tetragonal CaSe4SnTl2 [I-42m] by BEEF-vdW → volume 31 Å³ per atom